At the transition-state theory on r2SCAN+rVV10 level, the reaction MoO2Br2 → MoO2Br* + Br* at a full inhibitor layer of acetylacetone (enol) (bound by Hacac → C5H7O2* + ½ H2; 3.4 per nm²), less one molecule per cell, on clean TiN(100) (supercell area 1.78 nm², p_gas = 10 Pa) (remark: not checked against measurements; from a constrained structure, not a true saddle; the top may be a constrained point on the way into the layer; with estimated vibrations) shows a lg(k_rev/s⁻¹), T = 400 °C of -13.0 and a base-10 logarithm of the reactive sticking coefficient, 400 °C of 0.0.

At the transition-state theory on rev-vdW-DF2//r2SCAN+rVV10 level, the reaction MoCl5 → MoCl4* + Cl* at a full inhibitor layer of aniline (bound by aniline + OH* → C6H6N* + H2O; 3.6 per nm²) on OH-covered wurtzite CoO(0001) (5.7 bridging OH/nm²) as a model for the native oxide on Co (supercell area 1.40 nm², p_gas = 10 Pa) (remark: not checked against measurements; from a constrained structure, not a true saddle; its electronic state is in doubt; other bonds change too; the rate leaves out the wait in a deeper state, so may be far too fast; the top may be a constrained point on the way into the layer; this method nearly closes the oxide's gap; with estimated vibrations) shows a lg(k_rev/s⁻¹), T = 400 °C of 3.3.

According to transition-state theory on r2SCAN+rVV10, the reaction N-H* + Ru(EtCp)2 → N-Ru(EtCp)* + EtCpH (Ru(EtCp)2 = bis(ethylcyclopentadienyl)ruthenium) at a full inhibitor layer of HCOOH (bound by HCOOH + NH2* → CHO2* + NH3; 4.3 per nm²), less one molecule per cell, on a-Si3N4 with 4.3 NH2/nm² and 4.3 NH/nm² (supercell area 1.16 nm², p_gas = 10 Pa) (remark: not checked against measurements; an unconfirmed saddle; its edge-sharing tetrahedra may be unusually reactive; one patch of a glass that a learned potential made; the slab has a lower form; with estimated vibrations) has a lg(k_rev/s⁻¹), T = 250 °C of 3.9 and a base-10 logarithm of the reactive sticking coefficient, 250 °C of -23.7.

According to transition-state theory on ωB97M-V//r2SCAN+rVV10, the reaction O-H* + SiH3Cl → O-SiH3* + HCl on amorphous SiO2 with 4.1 OH per 100 Å² of surface (supercell area 1.45 nm², p_gas = 10 Pa) (remark: r2SCAN+rVV10 missed its lab check on sticking probabilities; one patch of a glass that a learned potential made; the reference surface relaxed to a lower form; the slab has a lower form) has a lg(k_rev/s⁻¹), T = 250 °C of 2.0 and a base-10 logarithm of the reactive sticking coefficient, 250 °C of -9.3.

According to transition-state theory on rev-vdW-DF2//r2SCAN+rVV10, the reaction O-H* + Mo(NtBu)2(NMe2)2 → O-Mo(NtBu)2(NMe2)* + HNMe2 (Mo(NtBu)2(NMe2)2 = bis(tert-butylimido)bis(dimethylamido)molybdenum) at a full inhibitor layer of acetylacetone (enol) (bound by Hacac + OH* → C5H7O2* + H2O; 3.6 per nm²) on amorphous Al2O3 with 7.2 OH per 100 Å² of surface (supercell area 1.11 nm², p_gas = 10 Pa) (remark: not checked against measurements; a surface atom is drawn up, over an unknown barrier; an unconfirmed saddle; one patch of a glass that a learned potential made; the slab has a lower form; with estimated vibrations) has a lg(k_rev/s⁻¹), T = 250 °C of 10.2 and a base-10 logarithm of the reactive sticking coefficient, 250 °C of -18.6.

According to transition-state theory on HSE06-D3(BJ)//r2SCAN+rVV10, the reaction O-H* + MoO2Cl2 → O-MoO2Cl* + HCl at a full inhibitor layer of acetic acid (bound by AcOH + OH* → C2H3O2* + H2O; 3.9 per nm²), less one molecule per cell, on amorphous Ta2O5 with 4.7 OH per nm² (1.27 nm² cell, gas at 10 Pa) (remark: not checked against measurements; from a constrained structure, not a true saddle; one patch of a glass that a learned potential made; other bonds change too; the slab has a lower form; with estimated vibrations) has a lg(k_rev/s⁻¹), T = 400 °C of 8.4.

According to transition-state theory on optB88-vdW//r2SCAN+rVV10, the reaction HfCp2Cl2 → C10H9Cl2Hf* + H* (by C-H scission; HfCp2Cl2 = dichlorobis(cyclopentadienyl)hafnium) on clean (110) facet of Mo (supercell area 1.12 nm², p_gas = 10 Pa) (remark: r2SCAN+rVV10 missed its lab check on sticking probabilities; from a constrained structure, not a true saddle; with estimated vibrations) has a lg(k_rev/s⁻¹), T = 250 °C of -5.5 and a base-10 logarithm of the reactive sticking coefficient, 250 °C of 0.0.

At the transition-state theory on optB88-vdW//r2SCAN+rVV10 level, the reaction RuO4 → RuO3* + O* at a full inhibitor layer of butylphosphonic acid (bound by BuPO3H2 → PC4H10O3* + ½ H2; 5.7 per nm²), less one molecule per cell, on clean (0001) facet of Ru (supercell area 1.57 nm², p_gas = 10 Pa) (remark: not checked against measurements; from a constrained structure, not a true saddle; other bonds change too; the rate leaves out the wait in a deeper state, so may be far too fast; the reference layer relaxed to a lower form; the top may be a constrained point on the way into the layer; with estimated vibrations) shows a lg(k_rev/s⁻¹), T = 250 °C of -12.7 and a base-10 logarithm of the reactive sticking coefficient, 250 °C of 0.0.

According to transition-state theory on rev-vdW-DF2//r2SCAN+rVV10, the reaction Zr(NMe2)4 → C8H23N4Zr* + H* (by C-H scission; Zr(NMe2)4 = tetrakis(dimethylamido)zirconium) at a full inhibitor layer of acetylacetone (enol) (bound by Hacac → C5H7O2* + ½ H2; 2.7 per nm²) on clean (110) facet of W (supercell area 1.48 nm², p_gas = 10 Pa) (remark: not checked against measurements; a product has no bond to the surface, and might desorb; an unconfirmed saddle; with estimated vibrations) has a lg(k_rev/s⁻¹), T = 250 °C of 4.7.

At the transition-state theory on rev-vdW-DF2//r2SCAN+rVV10 level, the reaction HfCl4 → HfCl3* + Cl* at a full inhibitor layer of trimethoxy(propyl)silane (bound by Si(nPr)(OMe)3 → SiC5H13O2* + CH3O*; 1.3 per nm²) on pristine C54-TiSi2(001) (supercell area 1.57 nm², p_gas = 10 Pa) (remark: not checked against measurements; from a constrained structure, not a true saddle; the inhibitors move aside, over an unknown barrier; the slab has a lower form; with estimated vibrations) shows a lg(k_rev/s⁻¹), T = 250 °C of 9.7 and a base-10 logarithm of the reactive sticking coefficient, 250 °C of 0.0.

According to transition-state theory on rev-vdW-DF2//r2SCAN+rVV10, the reaction C8H17S* → C8H17* + S* at a full inhibitor layer of 1-octanethiol (bound by OctSH → C8H17S* + ½ H2; 6.1 per nm²) on clean (111) facet of Cu (1.48 nm² surface unit cell) (remark: r2SCAN+rVV10 missed its lab check on layers' densities and losses; the products may lie far above their lowest places) has a lg(k_rev/s⁻¹), T = 250 °C of 12.2.

According to transition-state theory on rev-vdW-DF2//r2SCAN+rVV10, the reaction RuEt(CO)2* + H2 → RuH(CO)2* + C2H6 (with further changes of bonds) on Si(100)-(2×1), with one H on each dimer atom, carrying the product of Si-H* + RuCpEt(CO)2 → Si-RuEt(CO)2* + CpH (supercell area 1.18 nm², p_gas = 10 Pa) (remark: not checked against measurements; a lower path may exist; other bonds change too) has a lg(k_rev/s⁻¹), T = 250 °C of 4.6.

According to transition-state theory on r2SCAN+rVV10, the reaction [C4H9O3P]H* + Hf(NEtMe)4 → [C4H9O3P]Hf(NEtMe)3* + HNEtMe (Hf(NEtMe)4 = tetrakis(ethylmethylamido)hafnium) at a full inhibitor layer of butylphosphonic acid (bound by BuPO3H2 + OH* → PC4H10O3* + H2O; 3.3 per nm²), less one molecule per cell, on amorphous HfO2 with 6.7 OH per nm² (1.19 nm² cell, gas at 10 Pa) (remark: not checked against measurements; an unconfirmed saddle; one patch of a glass that a learned potential made; other bonds change too; with estimated vibrations) has a lg(k_rev/s⁻¹), T = 250 °C of 9.0.

At the transition-state theory on r2SCAN+rVV10 level, the reaction O-H* + HfCl4 → O-HfCl3* + HCl on hydroxylated hexagonal La2O3(0001), with 10.0 OH per nm² (1.20 nm² cell, gas at 10 Pa) (remark: this method missed its lab check on sticking probabilities; a higher saddle may lie on the way; other bonds change too; the saddle may be that of another motion; the slab has a lower form; the surface has many forms, and lower ones may exist; with estimated vibrations) shows a lg(k_rev/s⁻¹), T = 250 °C of 10.4 and a base-10 logarithm of the reactive sticking coefficient, 250 °C of 0.0.

According to transition-state theory on r2SCAN+rVV10, the reaction O-H* + HfCpCl3 → O-HfCl3* + CpH (HfCpCl3 = trichloro(cyclopentadienyl)hafnium) on hydroxylated monoclinic ZrO2 (-111) surface with a bridging OH density of 4.5 nm⁻² (supercell area 1.33 nm², p_gas = 10 Pa) (remark: this method missed its lab check on sticking probabilities; a higher saddle may lie on the way) has a lg(k_rev/s⁻¹), T = 250 °C of 9.5 and a base-10 logarithm of the reactive sticking coefficient, 250 °C of 0.0.

According to transition-state theory on rev-vdW-DF2//r2SCAN+rVV10, the reaction O-H* + HfI4 → O-HfI3* + HI on amorphous MoO3 with an OH density of 4.1 nm⁻², as a model of native Mo oxide (supercell area 1.46 nm², p_gas = 10 Pa) (remark: this method missed its lab check on sticking probabilities; one patch of a glass that a learned potential made) has a lg(k_rev/s⁻¹), T = 250 °C of 8.5 and a base-10 logarithm of the reactive sticking coefficient, 250 °C of 0.0.

According to transition-state theory on r2SCAN+rVV10, the reaction BCl3 → BCl2* + Cl* (with further changes of bonds, opening one of the surface's Si-Ge bonds) on Cl-terminated Si0.5Ge0.5(100)-(2×1) (one Cl per dimer atom) (supercell area 1.22 nm², p_gas = 10 Pa) (remark: this method missed its lab check on sticking probabilities; one random arrangement of the alloy; other bonds change too) has a lg(k_rev/s⁻¹), T = 250 °C of 5.9.

At the transition-state theory on rev-vdW-DF2//r2SCAN+rVV10 level, the reaction MoOCl4 → MoOCl3* + Cl* on clean (0001) facet of Co (supercell area 0.84 nm², p_gas = 10 Pa) (remark: this method missed its lab check on sticking probabilities; a lower path may exist; its electronic state is in doubt; with estimated vibrations) shows a lg(k_rev/s⁻¹), T = 250 °C of 6.1.

At the transition-state theory on HSE06-D3(BJ)//r2SCAN+rVV10 level, the reaction RuO3(OH)* + H2 → (RuO3(OH)·H2)* (with its H-H bond parted) on AlN(0001), with NH2 on three in four of the top Al atoms and NH3 on the rest, carrying the product of N-H* + RuO4 → N-RuO3(OH)* (supercell area 1.00 nm², p_gas = 10 Pa) (remark: not checked against measurements; a higher saddle may lie on the way; a structure isn't fully relaxed; the polar slab has an unscreened field; the reference surface relaxed to a lower form; the surface rearranged as it relaxed) shows a lg(k_rev/s⁻¹), T = 250 °C of -21.3.